[r2SCAN] Sc₅In₄Ga (P4/mmm): lattice constant a = 3.199 Å, lattice constant c = 21.04 Å
[r2SCAN] SrIrGaO₆ (P312), (112̄0) facet, 7.7 Å film: surface energy = 0.76 J/m²